PBEsol run on rocksalt NZr, beryllium replacing zirconium (remark: not checked against measurements) finished: lowest principal elastic dipole moment (positive sign: defect expands the lattice) = -8.5 eV, middle principal value of the elastic dipole tensor Pij (positive = expands the crystal) = -8.5 eV, largest eigenvalue of the defect force-dipole tensor (positive when the defect expands the lattice) = -2.8 eV
r2SCAN+rVV10 run on hydroxylated wurtzite ZnO(10-10) with 3.0 on-top OH, 3.0 μ-OH and 3.0 H2O per square nanometre, surface O atom (bonded to H and 3 Zn; donating an H bond to O; 1.7 Å below the adsorbate-free surface's top heavy atom) beside reacted HCOOH (split into CHO2 (on Zn) and H (on O)), surface concentration Γ = 0.75 nm⁻² (remark: other products may be lower) finished: bond length d(O-H) = 1.00 Å, O-Zn bond length (min) = 1.97 Å, largest bond length d(O–Zn) = 2.05 Å, H-to-acceptor separation in the H bond donated to oxygen = 1.62 Å
LAK on r2SCAN geometries run on amorphous oxide of In and Zn in the atomic ratio 1:3, Zn atom (neighbours O at 1.93, 1.94 and 1.96 Å; H at 1.68 Å; nearest metal Zn at 2.70 Å; 1.68 Å from the defect) at interstitial H (charge -1; as H on metal; nearest metals Zn at 1.7 Å, In at 1.9 Å, Zn at 2.2 Å, In at 2.5 Å and Zn at 2.9 Å) (remark: such values missed their lab check; a learned potential made the glass; usually not the lowest form at this charge; the sign means little, as η is near 1) finished: C_Q (e²qQ/h) of ⁶⁷Zn = 18.8 MHz, EFG asymmetry parameter η = 0.93
r2SCAN run on amorphous oxide of In and Zn in the atomic ratio 2:1, O atom (bonded to 3 In; 3.25 Å from the defect) at an O vacancy (charge +2; the missing O was bonded to 1 In and 3 Zn; nearest metals Zn at 1.8 Å, Zn at 2.0 Å, In at 2.7 Å, Zn at 2.7 Å and In at 3.3 Å) (remark: such values missed their lab check; a learned potential made the glass) finished: C_Q(¹⁷O) = -3.63 MHz, EFG asymmetry parameter η = 0.26